Simulation summary

PBEsol predicts that Sr$_2$SnTiO$_6$ (space group Pmm2) (remark: doubtful) has a direction-averaged hole mass m$_h$ (harmonic mean) of 1.108 mₑ.

optB88-vdW predicts that Zn$_7$S$_4$Se$_3$ (space group R3m) has a direction-averaged hole mass m$_h$ (harmonic mean) of 0.367 mₑ, a G$_{VRH}$ of 27.91 GPa, a Hill Young's modulus E$_H$ of 73.34 GPa, a c$_{11}$ of 106.8 GPa and a c$_{12}$ of 45.89 GPa.

GFN1-xTB (tight binding) predicts that Ge5Si7 (space group Cm) (remark: doubtful: the gap is so narrow that the bands may be inverted) has a direction-averaged hole mass m$_h$ (harmonic mean) of 0.239 mₑ.

PBE gives YScTa2O8 (space group P2) (remark: doubtful) a direction-averaged hole mass m$_h$ (harmonic mean) of 2.802 mₑ.